First-principles data

crystal & method & Al–N distance in the transition state, breaking bond [Å] & abs(ν_imag) at the TS, rigid slab [1/cm] & net Bader charge of the adsorbate at the transition state [e] & zero-point energy correction to the forward activation energy [eV] \\
\hline
reaction AlH2(N(CH3)2)* → AlH2* + N(CH3)2* on Al-terminated θ-CuAl2(001) & rev-vdW-DF2 & 4.04 & 36 & -1.32 & -0.08 \\